Simulation summary

With r2SCAN+rVV10, we obtain for rock-salt terbium arsenide (100) on a monoclinic hafnium oxide (111) substrate (remark: this method failed a lab check: work of separation) a work of separation per unit area of 1.08 J m-2.

With r2SCAN+rVV10 with HSE06 band edges, we obtain for a CuAu(101)/strontium hafnate (001) stack a Schottky barrier to the conduction band of 2.47 eV.

Calculations on P42/mnm GeO2(110) on R3m MoS2(0001) with r2SCAN+rVV10 with HSE06 band edges yield a barrier height for holes going from GeO2 to MoS2 of -3.74 eV and a barrier height for electrons going from MoS2 to GeO2 of -1.40 eV.

Calculations on rhodium monoarsenide deposited on c-BN(001) with r2SCAN yield an interface energy E_int of 4.56 J m-2.

Calculations on hexagonal molybdenum disulfide (0001) on a monoclinic yttrium tantalate (001) substrate with r2SCAN+rVV10 yield a work of separation per unit area of 0.34 J m-2, a minimum distance across the interface d_min of 2.95 Å and an interfacial dipole energy of -0.06 eV.

With r2SCAN with HSE06's opening, we obtain for an a-SiO2/mostly crystalline HfO2 interface with a 75/25 Sr/Zr mixed-oxide layer (remark: a learned potential made the glass) a calculated band gap Eg of the slab of 4.843 eV.

Calculations on a LaAl0.25Sc0.75O3/silver tantalate heterostructure, pseudomorphic on AgTaO3(001) with a dielectric-dependent hybrid with spin–orbit coupling yield a barrier height for holes going from LaAl0.25Sc0.75O3 to AgTaO3 of -0.556 eV, a calculated band gap of LaAl0.25Sc0.75O3 of 6.292 eV and a calculated band gap of AgTaO3 of 3.324 eV.

Calculations on Co2Si on Si(001), with segregated In with r2SCAN with HSE06 band edges (remark: this method failed its lab check) yield a Schottky barrier to the conduction band of 0.55 eV and a Schottky barrier to the valence band of 0.57 eV.

With r2SCAN+rVV10 with HSE06 band edges, we obtain for a film of cubic gallium phosphide (110) on rhombohedral Y6WO12(01-12) a barrier height for holes going from GaP to Y6WO12 of 1.84 eV and a barrier height for electrons going from Y6WO12 to GaP of -0.37 eV.

With r2SCAN+rVV10, we obtain for a nickel monoaluminide (110)/dinickel silicide (100) stack an interface separation energy of 3.31 J m-2, a W_adh (upper limit 2 × metal surface energy) of 3.31 J m-2, a wetting angle of 49 ° and an equilibrium interface separation deq of 1.67 Å.

With r2SCAN, we obtain for a largely disordered CdRh gate electrode on a-HfO2, with 7 interfacial O atoms per nm² (remark: a learned potential made the glass) a work function of the separated electrode of 5.281 eV.

With r2SCAN+rVV10, we obtain for P63/mmc Zn(0001) on R-3m SrUO4(01-12) a minimum distance across the interface d_min of 1.99 Å and an interfacial dipole energy of 0.05 eV.

Calculations on R-3c LaCuO3(11-20) on F-43m ZnS(110) with r2SCAN+rVV10 (remark: this method failed a lab check: work of separation) yield a work of separation per unit area of 1.31 J m-2.

Calculations on hexagonal chromium aluminum carbide (0001) on a cubic gallium antimonide (110) substrate with r2SCAN+rVV10 yield a minimum distance across the interface d_min of 2.44 Å and an interfacial dipole energy of 0.38 eV.

With r2SCAN, we obtain for a largely disordered LuTi gate electrode on a-HfO2 (remark: a learned potential made the glass) a work function of the separated electrode of 3.201 eV and an unrelaxed Wad of 4.635 J m-2.

With r2SCAN+rVV10, we obtain for rhombohedral B13C2(01-12) on an orthorhombic calcium titanate (010) substrate a minimum distance across the interface d_min of 1.44 Å and an interfacial dipole energy of 1.40 eV.